First-principles data

Calculations on a two-dimensional (2D) nanosheet of BiSbSe$_{3}$ with PBE yield an ionisation energy of 5.7 eV. With HSE06@PBE, we obtain for a sheet of GaS (-1.5% biaxial strain in its plane) an ionisation energy of 6.9 eV. With PBE+D3(BJ), we obtain for a two-dimensional (2D) nanosheet of InSe (+3% in-plane biaxial strain) an ionisation energy of 5.9 eV. With PBEsol0, we obtain for a two-dimensional (2D) nanosheet of SnS$_{2}$ (uniaxial strain ε$_{xx}$ = +4%, x ∥ shortest lattice vector) an ionisation energy of 7.8 eV. Calculations on a two-dimensional (2D) nanosheet of H$_{2}$CdO$_{2}$ with PBEsol yield an ionisation energy of 4.3 eV. With LAK, we obtain for a two-dimensional (2D) nanosheet of MoSe$_{2}$ (-2% in-plane biaxial strain) an ionisation energy of 5.5 eV. With PBE0@PBE, we obtain for a sheet of As4Se3S3 (+2% uniaxial strain along a shortest lattice vector) (remark: doubtful) an ionisation energy of 6.3 eV. Calculations on a two-dimensional (2D) nanosheet of ordered GeSe$_{0.5}$Te$_{0.5}$ (+3% in-plane biaxial strain) with HSE06@PBE yield an ionisation energy of 4.8 eV. With PBE, we obtain for a sheet of MoSSe (+0.75% uniaxial strain in its plane, at right angles to a shortest lattice vector) (remark: doubtful) an ionisation energy of 6.0 eV. Calculations on a two-dimensional (2D) nanosheet of Al$_{6}$TeS$_{2}$Se$_{3}$ with r2SCAN (remark: doubtful) yield an ionisation energy of 6.0 eV. Calculations on a two-dimensional (2D) nanosheet of Bi$_{3}$SbTe$_{6}$ with LDA yield an ionisation energy of 5.5 eV. Calculations on a sheet of CdZnCl4 (on the lattice of MgZnCl4) with HSE06 yield an ionisation energy of 8.6 eV. With vdW-DF2, we obtain for a two-dimensional (2D) nanosheet of CdI$_{2}$ (+4% in-plane biaxial strain) an ionisation energy of 6.9 eV. With PBE+D3(BJ), we obtain for a two-dimensional (2D) nanosheet of BiSb$_{3}$Te$_{6}$ (+1.5% in-plane biaxial strain) an ionisation energy of 5.2 eV. With WC, we obtain for a two-dimensional (2D) nanosheet of GeBi$_{2}$Te$_{4}$ (uniaxial strain ε$_{xx}$ = -1%, x ∥ shortest lattice vector) (remark: doubtful) an ionisation energy of 4.6 eV. With HSE06@PBE, we obtain for a two-dimensional (2D) nanosheet of ZrSn$_{3}$S$_{4}$Se$_{4}$ (remark: doubtful) an ionisation energy of 6.6 eV. With HSE06@PBE, we obtain for a two-dimensional (2D) nanosheet of ordered SnS$_{1.5}$Se$_{0.5}$ (remark: doubtful) an ionisation energy of 6.7 eV. With PBE, we obtain for a two-dimensional (2D) nanosheet of CaZnCl$_{4}$ an ionisation energy of 8.0 eV. With PBE, we obtain for a two-dimensional (2D) nanosheet of ordered GeAs$_{0.5}$P$_{0.5}$ (+3% in-plane biaxial strain) (remark: doubtful) an ionisation energy of 5.4 eV. With RPBE, we obtain for a two-dimensional (2D) nanosheet of BSb an ionisation energy of 4.4 eV. With PBE0@PBE, we obtain for a two-dimensional (2D) nanosheet of CdSn$_{5}$O$_{6}$ (remark: doubtful) an ionisation energy of 5.8 eV. With PBE+D3(BJ), we obtain for a two-dimensional (2D) nanosheet of MgI$_{2}$ (uniaxially strained in-plane by -1.6%, normal to a shortest lattice vector) an ionisation energy of 6.2 eV. With LDA, we obtain for a two-dimensional (2D) nanosheet of Al$_{4}$TeSe$_{2}$S (remark: doubtful) an ionisation energy of 5.7 eV. Calculations on a two-dimensional (2D) nanosheet of NaNbCl$_{6}$ with PBE yield an ionisation energy of 7.7 eV. Calculations on a two-dimensional (2D) nanosheet of Pb$_{2}$Si$_{4}$As$_{3}$P$_{3}$ (fixed Si$_{4}$Ge$_{2}$As$_{3}$P$_{3}$ cell) with LDA (remark: doubtful) yield an ionisation energy of 5.0 eV. Calculations on a two-dimensional (2D) nanosheet of AlGa$_{5}$Se$_{6}$ (+1.5% in-plane biaxial strain) with r2SCAN (remark: doubtful) yield an ionisation energy of 6.0 eV. With HSE06@PBE, we obtain for a two-dimensional (2D) nanosheet of ZrSSe (-1.5% in-plane biaxial strain) an ionisation energy of 6.2 eV. With PBE+D3(BJ), we obtain for a two-dimensional (2D) nanosheet of Bi$_{2}$S$_{3}$ (fixed Bi$_{2}$Se$_{3}$ cell) an ionisation energy of 6.5 eV. Calculations on a two-dimensional (2D) nanosheet of ordered W$_{0.5}$Mo$_{0.5}$Se$_{2}$ with PBEsol yield an ionisation energy of 5.3 eV. With PBE+D3(BJ), we obtain for a two-dimensional (2D) nanosheet of BiInSeTe$_{2}$ (remark: doubtful) an ionisation energy of 5.4 eV. With HSE06, we obtain for a free-standing 2D crystal of GeBiSbTe4 (+1.2% biaxial strain in its plane) (remark: doubtful) an ionisation energy of 5.6 eV. With r2SCAN, we obtain for a two-dimensional (2D) nanosheet of ZrSe$_{2}$ an ionisation energy of 5.9 eV.